Calculated properties

With HSE, we obtain for Fe on Ga's site with added H near the interface of Si3N4 on the polar faces of GaN (Ga-face GaN(0001)/Si3N4, interface no. 1, 3.2 Å on the GaN side) (remark: one site in one model; this method missed its lab check) a Fermi-contact term A_iso for Fe-57, atom of highest spin density, q = +1 of -7.9 MHz.